compound & space group & system & theory & result \\
\hline
Zn3N2 & C2/m & - & optB86b-vdW & N(E) within ~0.4 eV of EF 0.034 states/eV per atom \\
Ca4YScSe6 & C2/m & - & r²SCAN-L & N(E) within ~0.4 eV of EF 0.401 states/eV per atom \\
Ba2Sr2ZnAu & P-4m2 & - & r²SCAN+D4+SOC & N(E) within ~0.4 eV of EF 1.115 states/eV per atom \\
Cu3SbTe4 & P-43m & - & HSE06 & N(E) within ~0.4 eV of EF 0.210 states/eV per atom \\
Ti6Mo2CuNi3 & I4mm & - & AM05 & N(E) within ~0.4 eV of EF 1.121 states/eV per atom \\
Re4S4Te3Se & R3m & (0001)-plane biaxial strain: +1% & LDA & N(E) within ~0.4 eV of EF 0.156 states/eV per atom; E(ε) − E(0) 2.196 meV per atom; average in-plane stress (tensile positive) 1.815 GPa \\
Ti2MoRu9 & P-3m1 & - & PBEsol & N(E) within ~0.4 eV of EF 1.143 states/eV per atom; Voigt–Reuss–Hill shear modulus 134.0 GPa; VRH-averaged elastic modulus E 348.4 GPa; single-crystal elastic constant C11 500.1 GPa; single-crystal elastic constant C12 205.3 GPa; single-crystal elastic constant C13 169.5 GPa \\
La4SeO3 & Pm-3m & - & HSEsol & N(E) within ~0.4 eV of EF 0.396 states/eV per atom \\
Ni2CuAl3 & P2/m & - & r2SCAN & N(E) within ~0.4 eV of EF 0.293 states/eV per atom \\
Nb3Al & P4/mmm & - & TM & N(E) within ~0.4 eV of EF 0.702 states/eV per atom \\
TiIrRhPt & Pmmm & - & rev-vdW-DF2 & N(E) within ~0.4 eV of EF 0.544 states/eV per atom \\
Fe6Ni3Si2Ge & Imm2 & - & MS1 & N(E) within ~0.4 eV of EF 0.498 states/eV per atom; spin polarisation in the vicinity of the Fermi level -20.30 %; maximum site-projected spin moment 2.801 Bohr magnetons \\
Zr8CuRuRh2 & I4/mmm & - & r2SCAN & N(E) within ~0.4 eV of EF 0.737 states/eV per atom; maximum zone-centre vibrational frequency of the computational cell 231.5 cm⁻¹; Zr4RuRh–Zr4CuRh mixing energy (P4/mmm endmembers as reference) 1.029 meV per atom \\
NbReMo2Se8 & Pmm2 & (010)-plane biaxial strain: +1.5% & rev-vdW-DF2 & N(E) within ~0.4 eV of EF 0.439 states/eV per atom \\
Pd2AuSn2 & C2/m & - & rev-vdW-DF2 & N(E) within ~0.4 eV of EF 0.307 states/eV per atom \\
ordered Al0.5In0.5Te & Cm & - & LDA & N(E) within ~0.4 eV of EF 0.247 states/eV per atom \\